{"formula": "LaInPo2", "sg": "Amm2", "case": "Tl incorporated on the In sublattice, sublattice concentration 1/6", "xc": "DFT-r2SCAN", "energy of substitution [eV]": 0.09}
{"formula": "NiIn2GeO6", "sg": "R3", "case": "Al incorporated on the Ge sublattice, sublattice concentration 1/4", "xc": "DFT-PBEsol", "energy of substitution [eV]": -2.45}
{"formula": "MgV2O6", "sg": "C2/m", "case": "As incorporated on the O sublattice (2-fold site), sublattice concentration 1/36", "xc": "DFT-HSE06", "remark": "doubtful: it includes the strain energy of another functional's geometry", "energy of substitution [eV]": 5.79}
{"formula": "In2Al3Sb5", "sg": "Cm", "case": "Hg substituting for In, 1 in 6", "xc": "DFT-PBEsol", "remark": "doubtful", "energy of substitution [eV]": 0.62}
{"formula": "TaRhP", "sg": "Pnma", "case": "As incorporated on the P sublattice, sublattice concentration 1/8", "xc": "r2SCAN+SOC", "remark": "doubtful: it includes the strain energy of another functional's geometry", "energy of substitution [eV]": 0.99}
{"formula": "SrNiCuZn", "sg": "R3m", "case": "Cd incorporated on the Zn sublattice, sublattice concentration 1/8", "xc": "DFT-HSE06", "remark": "doubtful: it includes the strain energy of another functional's geometry", "energy of substitution [eV]": 0.37}
{"formula": "SnSb2Te4", "sg": "R-3m", "case": "Se incorporated on the Te sublattice (3-fold site), sublattice concentration 1/16", "xc": "PET-OMAD-S (machine-learned potential)", "remark": "doubtful: it includes the strain energy of another functional's geometry", "energy of substitution [eV]": -0.11}
{"formula": "permingeatite (Cu3SbSe4)", "case": "Ta incorporated on the Sb sublattice, sublattice concentration 1/4", "xc": "vdW-DF3-opt1", "remark": "doubtful: it includes the strain energy of another functional's geometry", "energy of substitution [eV]": -1.02}
{"formula": "Cu2CdSnS2Se2", "sg": "Fmm2", "case": "P incorporated on the Se sublattice, sublattice concentration 1/8", "xc": "DFT-PBEsol", "energy of substitution [eV]": 0.88}
{"formula": "NbNiB", "sg": "P-62m", "case": "Hf incorporated on the Nb sublattice, sublattice concentration 1/9", "xc": "SOGGA", "remark": "doubtful: it includes the strain energy of another functional's geometry", "energy of substitution [eV]": -0.23}
{"formula": "ScAgSn", "sg": "P63mc", "case": "Cd incorporated on the Sn sublattice, sublattice concentration 1/12", "xc": "DFT-PBEsol", "energy of substitution [eV]": 1.23}
{"formula": "Ru2PtCuAl2", "sg": "P4/mmm", "case": "Ag substituting for Pt, 1 in 4", "xc": "MS-PBEl", "energy of substitution [eV]": 1.66}
{"formula": "Hg4S3Se", "sg": "P3m1", "case": "Te substituting for Se (site 2 of 2), 1 in 6", "xc": "DFT-r2SCAN", "energy of substitution [eV]": 0.30}
{"formula": "cotunnite HfO2", "sg": "Pnma", "case": "Mo substituting for Hf, 1 in 8", "xc": "DFT-HSE06", "energy of substitution [eV]": 5.98}
{"formula": "ordered Hf0.25Zr0.25Ti0.5S2", "case": "Sc incorporated on the Ti sublattice in a sheet, sublattice concentration 1/6", "xc": "optB88-vdW", "remark": "doubtful: it includes the strain energy of another functional's geometry", "energy of substitution [eV]": -0.59}
{"formula": "MnFeBr4", "sg": "R-3m", "case": "Te incorporated on the Br sublattice (next to 3 Mn), sublattice concentration 1/16", "xc": "DFT-r2SCAN", "remark": "doubtful: it includes the strain energy of another functional's geometry", "energy of substitution [eV]": 1.93}